Simulation summary

With r²SCAN, we obtain for Ag on Ti's site in amorphous Ti42Si8N50 (mean over sites) (remark: not checked against measurements; a learned potential made the glass; other atoms move most in some hops; only 2 sites gave a value; sites were chosen for an easy hop of the host's atom) a ΔQ relative to Ti self-diffusion (ΔE_m − E_b, vacancy mechanism, E_b > 0 for attraction) of -0.43 eV.
With r²SCAN, we obtain for Ge at an Ti site in a-TiB₂ (averaged over sites) (remark: not checked against measurements; a learned potential made the glass; some hops end in hardly any well; other atoms move most in some hops; some hops differ from the host atom's; sites were chosen for an easy hop of the host's atom) a ΔQ relative to Ti self-diffusion (ΔE_m − E_b, vacancy mechanism, E_b > 0 for attraction) of -0.90 eV.